Simulation summary

tetragonal MnPd4Au3 in I4/mmm
functional: r²SCAN
interband ε2 averaged over 800–2500 nm: 34

monoclinic RhPd2Ga8 in C2/m
functional: r²SCAN
bare conduction-electron plasma energy Ep: 5.14 eV
minimum unscreened plasma energy over polarizations: 4.13 eV
energy of the lowest plasmon mode: 14.94 eV
−ε′/ε″ (633 nm): 0.31
solar-weighted absorptance of an optically thick sample: 35 %
visible transmittance T_vis at a film thickness of 10 nm: 21 %